DFT results

Calculations on Cu at the Σ19 (331)[1-10] symmetric tilt grain boundary in fcc Al (one solute atom per 0.87 nm²) with DFT (r2SCAN) (remark: not checked against measurements) yield a segregation energy to the free surface, referenced to a substitutional solute in bulk Al, most favourable site on either fracture surface (negative favours segregation) of -0.12 eV.